AgIr2Mg3, film with its surfaces parallel to the (110) planes, film thickness ~11 Å, plane indexed on the ordered lattice, Cu replacing the outermost Ag atoms by r²SCAN -> density of states within about 0.2 eV of the Fermi level 0.381 states/eV per atom
Mg2Sr3(101) surface in P4/mmm, t_film = 12.3 Å by GGA-PBEsol (remark: doubtful) -> density of states within about 0.2 eV of the Fermi level 1.012 states/eV per atom
TaNb2Al9 in C2/m, (110) surface, 10.5 Å film by GGA-PBEsol -> density of states within about 0.2 eV of the Fermi level 0.406 states/eV per atom
Ag3CaSr2(10-10) surface in P-3m1, t_film = 13.9 Å by HSE -> density of states within about 0.2 eV of the Fermi level 0.685 states/eV per atom
WReS2Se2 in Cm by DFT-LDA -> density of states within about 0.2 eV of the Fermi level 0.383 states/eV per atom
Sn2Pt(010) surface in P21/c, t_film = 9.9 Å by HISS (remark: doubtful) -> density of states within about 0.2 eV of the Fermi level 0.375 states/eV per atom
In5Ag, film with its surfaces parallel to the (110) planes, t ≈ 9 Å, outermost In atoms replaced with Zn by HSE (remark: doubtful) -> density of states within about 0.2 eV of the Fermi level 0.310 states/eV per atom
Al3Cu2Sr4 in C2/m by optPBE-vdW -> density of states within about 0.2 eV of the Fermi level 0.655 states/eV per atom
LaAuZn2Ge in I4mm by HSE -> density of states within about 0.2 eV of the Fermi level 0.344 states/eV per atom
NpOI in P4/nmm, nanosheet, 3-layer slab by rVV10+SOC (remark: doubtful) -> density of states within about 0.2 eV of the Fermi level 1.253 states/eV per atom
TaZr3N2(100) surface in Cmcm, t_film = 11.4 Å by GGA-PBEsol -> density of states within about 0.2 eV of the Fermi level 0.730 states/eV per atom
CaLa4Y in P4/mmm, (110) surface, 10.4 Å film by r²SCAN -> density of states within about 0.2 eV of the Fermi level 1.575 states/eV per atom
Ga4YMg2(001) surface in C2/c, t_film = 11.5 Å by HSE -> density of states within about 0.2 eV of the Fermi level 0.417 states/eV per atom
TaAs in P63/mmc, (10-10) surface, 11.6 Å film by SOGGA -> density of states within about 0.2 eV of the Fermi level 0.602 states/eV per atom
Pt4Ag in C2/m, (110) surface, 7.8 Å film by GGA-PBEsol -> density of states within about 0.2 eV of the Fermi level 1.568 states/eV per atom
Rh3Sn4 in C2/m, (100) surface, 18.8 Å film by HSE -> density of states within about 0.2 eV of the Fermi level 0.350 states/eV per atom